First-principles data

We ran r2SCAN+rVV10 on Cl6 Er1 Na3 in #29 and found that its enthalpy of formation is -2.36 eV atom⁻¹.
We ran DFT-PBE on Rh3TlB in Pm-3m and found that its enthalpy of formation is -0.17 eV atom⁻¹.
We ran DFT-PBEsol on Ir3 Mg4 P6 Rh4 in #223 and found that its enthalpy of formation is -0.76 eV atom⁻¹.
When Cu1 H2 Li1 Pd2 in #65 is calculated with r2SCAN+rVV10, the enthalpy of formation is -0.24 eV atom⁻¹.